Calculated properties

According to DFT (r2SCAN), Co4Pd3Pt2Ni4 (Cm) (remark: doubtful: it includes the strain energy of another functional's geometry) has a mixing enthalpy with respect to I4/m Co4Pt5Ni4 and I4/m Co4Pd5Ni4 of 6.420 meV atom⁻¹.